Calculated properties

Formula & Symmetry & Case & Theory & Work function φ [eV] \\
\hline
intermetallic Sc$_{5}$Ir$_{4}$Pd(110) & P4/mmm, No. 123 & 6.7 Å thin film & HSE06 hybrid DFT & 4.17 \\